{"compound": "CHC adsorbed on Hf/N-terminated HfN(100)", "system": "1.03 nm² of surface per periodic cell", "method": "rev-vdW-DF2", "remark": "not checked against measurements; the program warned about an electronic state", "adsorbate formation energy averaged over the layer, 1.0 nm⁻², with chemical potentials set by CH₄(g) and H₂(g) [eV]": 3.11, "adsorbate formation energy averaged over the layer, 7.8 nm⁻², with chemical potentials set by CH₄(g) and H₂(g) [eV]": 3.35}
{"compound": "α-Al₂O₃", "system": "pair made of the O self-interstitial and C replacing Al (Oᵢ–C_Al), charge 0, spin 1/2, about C1 symmetry, nucleus: Al with 6 O at 1.81 to 2.08 Å, 1.88 Å from the atom with the most spin", "method": "hybrid DFT (HSE06)", "remark": "this charge is never the stable one; the isotropic part lacks core polarization", "principal ²⁷Al hyperfine coupling of smallest magnitude [MHz]": -14.7, "intermediate-magnitude principal component of A(²⁷Al) [MHz]": -17.8, "principal ²⁷Al hyperfine coupling of largest magnitude [MHz]": -18.2}
{"compound": "Nb(CH₃O)₅* + H* → Nb(CH₃O)₄* + CH₃OH* on Si-terminated NbSi₂(101̄2)", "method": "optB88-vdW//rev-vdW-DF2", "remark": "the same calculation in rev-vdW-DF2 missed its lab check; the barrier may be far too high, as the path may not begin at the reactant's lowest pose", "E_a relative to separately adsorbed reactants [eV]": 1.43}
{"compound": "Cu", "space_group": "Fm3̄m, no. 225", "system": "Ti_Cu + C_i defect complex, 108-site cell, d_pair = 1.93 Å, 4 host neighbors in common, CN(C–Cu) = 5", "method": "RPBE on rescaled r2SCAN geometries", "remark": "not checked against measurements", "E_b (positive if bound) [eV]": 0.866}
{"compound": "BF3 adsorbed on Ir(211)", "method": "rev-vdW-DF2", "remark": "this method missed its lab check on binding energies", "G_ads (harmonic), 10 Pa, 200 °C [eV]": 0.80, "G_ads (harmonic), 10 Pa, 300 °C [eV]": 1.00, "G_ads (harmonic), 10 Pa, 400 °C [eV]": 1.20}
{"compound": "H interstitial in 3:2:1 (In:Ga:Zn) amorphous In-Ga-Zn oxide", "system": "174-atom supercell, sample 2", "method": "HISS", "remark": "a learned potential made the glass; the activation energy is too high, to judge by measurements", "long-range migration barrier from the lowest-energy site, charge state +1 [eV]": 1.12}
{"compound": "Mo(CH₂CHCHCH₂)* → Mo(CH₂CHCCH₂)* + H* on Mo(110)", "method": "rev-vdW-DF2", "remark": "this method puts whole depositions too far uphill; a bond is so stretched that an adsorbate may be little more than its pieces", "Δ_rE for separately adsorbed species [eV]": -0.16}
{"compound": "anatase TiO2", "space_group": "I41/amd", "system": "N on O's site next to interstitial H, charge +1, spin 1/2, about Cs symmetry, nucleus: H with 1 N at 1.03 Å, part of the defect, 1.03 Å from the atom with the most spin", "method": "hybrid DFT (HSE06)", "remark": "this charge is never the stable one", "weakest principal component of the ¹H hyperfine interaction [MHz]": 0.67, "¹H principal hyperfine coupling constant (intermediate in magnitude) [MHz]": -57.7, "largest-magnitude eigenvalue of A(¹H) [MHz]": -98.9}